{"compound": "TiPdGe", "space_group": "F-43m", "method": "WC", "CBM effective mass [m_e]": 1.15}